DFT results

non-crystalline TiSi2O6, one HCl molecule
functional: PBE0-D3(BJ) on r2SCAN+rVV10 geometries
remark: not checked against measurements; a learned potential made the glass; for the intact gas, which may also react with the glass; in some cells counted from a lower form of the glass
median E_a for permeation (highest transition state on the easiest route through the glass vs. the free gas, n = 5 cells): 1.47 eV
median of E_TS − E_min for diffusion over 5 cells (TS: highest point of the easiest path through the glass, min: lowest-energy site): 1.88 eV